DFT results

HSE06 hybrid DFT gives a (100) slab of beryllium zinc telluride BeZn2Te3 (~8 Å thick ({110} of the parent cubic lattice), outermost Te replaced by Se) an ionization potential (IP) of 5.93 eV. TASK predicts that the (100) surface of SrMoO4 (Cmcm) (3.8 Å film) has an ionization potential (IP) of 7.47 eV. HSE06+D3 gives a two-dimensional crystal of titanium sulfide TiS3 (Cmcm) (1 ML) an ionization potential (IP) of 5.76 eV. DFT (PBEsol) gives the (100) surface plane of thallium copper selenide TlCu3Se2 (C2/m) (film 13.8 angstroms in thickness) an ionization potential (IP) of 3.91 eV. MS0 predicts that a two-dimensional crystal of BiSF (remark: doubtful) has an ionization potential (IP) of 7.23 eV. HISS gives the (11-20) surface of FrRuF6 (R-3m) (8.1 Å film) an ionization potential (IP) of 10.69 eV. LAK predicts that the (100) surface plane of lead tin selenide PbSn4Se5 (C2/m) (film 18.3 angstroms in thickness) (remark: doubtful: the cells may differ in a second way, such as a distortion that only some of them made, so their differences needn't come from the stated change) has an ionization potential (IP) of 4.54 eV. r2SCAN meta-GGA gives a (010) film of AgAlTe2 (about 9 Å thick ({110} on the underlying cubic axes)) an ionization potential (IP) of 4.97 eV. HISS predicts that the (100) surface plane of CdSbP (C2) (film 8.8 angstroms in thickness) has an ionization potential (IP) of 5.36 eV. optPBE-vdW predicts that the (11-20) surface plane of Zn2Cd3SSe4 (R3m) (film 6.2 angstroms in thickness) has an ionization potential (IP) of 5.87 eV. r2SCAN+rVV10 gives the (100) surface plane of FeAsSe (P2_1/c) (film 10.7 angstroms in thickness) an ionization potential (IP) of 5.11 eV. HSE06 hybrid DFT predicts that the (11-20) surface plane of copper gallium telluride CuGaTe2 (P3m1) (film 6.4 angstroms in thickness) (remark: doubtful: this k-mesh is coarse for a metal) has an ionization potential (IP) of 5.43 eV. r2SCAN+D3(BJ) predicts that a two-dimensional crystal of CdAt2 (R-3m) (1 ML) has an ionization potential (IP) of 6.05 eV. r2SCAN+D3(BJ)-ATM gives the (100) surface plane of potassium silver selenide KAgSe (P4/nmm) (film 17.8 angstroms in thickness) an ionization potential (IP) of 3.64 eV. DFT (PBEsol) predicts that the (010) surface plane of CsAsH (C2/m) (film 5.6 angstroms in thickness) has an ionization potential (IP) of 1.62 eV. r2SCAN+rVV10 gives the (110) surface plane of Ni2Ge3O8 (C2/m) (film 14.6 angstroms in thickness) an ionization potential (IP) of 6.62 eV. r2SCAN meta-GGA gives the (11-20) surface plane of strontium hafnium phosphide SrHfP2 (R3m) (film 9.6 angstroms in thickness) an ionization potential (IP) of 3.41 eV. DFT (PBEsol) gives the (11-20) surface plane of TiCdTeO6 (P312) (film 10.3 angstroms in thickness) an ionization potential (IP) of 7.50 eV. r2SCAN meta-GGA predicts that the (001) surface plane of cesium silver chloride CsAgCl2 (P4/nmm) (film 9.7 angstroms in thickness) has an ionization potential (IP) of 5.50 eV. HSE06+D3(BJ) gives a sheet of Hf4ZrSe8Te2 (Cm) (2 layers) (remark: doubtful: this k-mesh is coarse for a metal) an ionization potential (IP) of 5.32 eV. DFT-LDA predicts that the (11-20) surface plane of B4P3As (P3m1) (film 8.1 angstroms in thickness) has an ionization potential (IP) of 5.71 eV. mBEEF gives a two-dimensional crystal of strontium iodide SrI2 (R-3m) (1 ML) an ionization potential (IP) of 7.51 eV. DFT (PBEsol) predicts that the (0001) surface plane of neptunium chloride NpCl3 (P6_3/m) (film 4.2 angstroms in thickness) has an ionization potential (IP) of 4.57 eV. r2SCAN+SOC gives the (110) surface of GeSiC (I41md) (4.7 Å film) an ionization potential (IP) of 3.88 eV.